Simulation summary

A (11-20)-oriented surface of RaCd2As2 [P-3m1] (4.5 Å thick film) was studied in hybrid DFT (HSE06), where its calculated minimum direct energy gap equals 1.385 eV.
An atomically thin sheet of ZrSnS4 [Cm] (thickness of 2 layers) was studied in DFT-LDA, where its calculated minimum direct energy gap equals 0.738 eV.
A (1 0 0)-oriented surface of Cd2Hg2ZnS5 [I-4m2] (8.1 Å thick film) was studied in HSEsol, where its calculated minimum direct energy gap equals 2.069 eV.
A (11-20)-oriented surface of ZnAlSbTe [R3m] (8.7 Å thick film) was studied in HSE12, where its calculated minimum direct energy gap equals 2.571 eV.
Within r2SCAN+D3(BJ), an atomically thin sheet of AlPSe3 [R3] (thickness of 4 layers) (remark: doubtful: the gap is so narrow that the bands may be crossed or inverted) is found to have a calculated minimum direct energy gap of 0.405 eV.
A (1 1 0)-oriented surface of Rb2TeO2F4 [C2/m] (10.4 Å thick film) was studied in r2SCAN+D4, where its calculated minimum direct energy gap equals 3.999 eV.
The (010) surface of BiAlTe3 [P21/m] (4.1 Å film) was studied in hybrid DFT (HSE06), where its calculated minimum direct energy gap equals 2.471 eV.
HfPt2S2Se4 [C2/m] was studied in HSE06+D3, where its calculated minimum direct energy gap equals 1.870 eV.